DFT results

CaMnIn4S8 [R3m], Ti substituting for In (4-fold site), 1 in 8 | LDA (remark: not the ground state) | near-Fermi-level density of states (DOS, window half-width ≈ 0.4 eV): 0.227 states/eV per atom | spin polarisation near the Fermi level: 38.55 % | net spin magnetization integrated over the cell: 10.78 μ_B | maximum local spin moment: 4.412 μ_B
Ti-Ru-Cu compound Ti6RuCu5 [Cmm2, no. 35] | PBEsol | near-Fermi-level density of states (DOS, window half-width ≈ 0.4 eV): 0.780 states/eV per atom | arithmetic mean of the Voigt and Reuss shear moduli: 63.16 GPa | E_Hill: 166.3 GPa | VRH Poisson's ratio: 0.317 | longitudinal wave speed c_L in a polycrystal: 5.797 km/s | polycrystalline transverse sound velocity: 3.003 km/s
NbW3S3Se5 [Pm, no. 6], neutral V_Se defect (site 4 of 5), 24-atom cell | vdW-DF2 (remark: doubtful: the average over energy may be far from the value at the Fermi level itself, and can even change the other way) | near-Fermi-level density of states (DOS, window half-width ≈ 0.4 eV): 0.201 states/eV per atom
V-W-Mo compound V7W2Mo2 [C2/m, no. 12] | r²SCAN | near-Fermi-level density of states (DOS, window half-width ≈ 0.4 eV): 1.079 states/eV per atom
Sn5Ge9 [Imm2], Al substituting for Sn (site 3 of 5), 1 in 10 | r²SCAN | near-Fermi-level density of states (DOS, window half-width ≈ 0.4 eV): 0.142 states/eV per atom
rhombohedral Sb [R-3m] | r2SCAN+SOC | near-Fermi-level density of states (DOS, window half-width ≈ 0.4 eV): 0.162 states/eV per atom
calcium bismuth sulfide Ca8Bi5S [I-4, no. 82], neutral V_Bi defect (site 1 of 2), 28-atom cell | r²SCAN (remark: doubtful: the average over energy may be far from the value at the Fermi level itself, and can even change the other way) | near-Fermi-level density of states (DOS, window half-width ≈ 0.4 eV): 0.105 states/eV per atom
Ba4ScBi3O12 [Im-3m], neutral O vacancy (next to 2 Bi), 40-atom cell | r²SCAN | near-Fermi-level density of states (DOS, window half-width ≈ 0.4 eV): 0.068 states/eV per atom
Ca-Zn-In-Ga compound Ca2Zn4InGa3 [P-4m2, no. 115], neutral V_Zn defect (site 1 of 3), 30-atom cell | LDA | near-Fermi-level density of states (DOS, window half-width ≈ 0.4 eV): 0.379 states/eV per atom
Ta13W3 [Amm2], neutral W vacancy (next to 7 Ta and 1 W), 32-atom cell | r²SCAN | near-Fermi-level density of states (DOS, window half-width ≈ 0.4 eV): 1.085 states/eV per atom
Ag-In compound Ag5In [R32, no. 155] | PBEsol | near-Fermi-level density of states (DOS, window half-width ≈ 0.4 eV): 0.264 states/eV per atom
calcium palladium antimonide Ca2Pd3Sb2 [C2/m, no. 12] | r2SCAN+SOC | near-Fermi-level density of states (DOS, window half-width ≈ 0.4 eV): 0.385 states/eV per atom
aluminum (Al) [I4/mmm, no. 139], Mg_Al defect, 1 in 36 | rVV10 | near-Fermi-level density of states (DOS, window half-width ≈ 0.4 eV): 0.387 states/eV per atom
titanium cobalt germanide Ti4Co7Ge6 [Im-3m, no. 229], Ni_Ti defect, 12.5% Ni | PBEsol | near-Fermi-level density of states (DOS, window half-width ≈ 0.4 eV): 0.666 states/eV per atom
Ti-Ir-Ga compound TiIr2Ga [P4/mmm, no. 123], Al_Ga defect, 1 in 8 | HSE06 | near-Fermi-level density of states (DOS, window half-width ≈ 0.4 eV): 0.278 states/eV per atom
hafnium zirconium titanium nitride Hf4ZrTiN6 [P3, no. 143], neutral N_i defect, 36-atom cell | r²SCAN | near-Fermi-level density of states (DOS, window half-width ≈ 0.4 eV): 0.249 states/eV per atom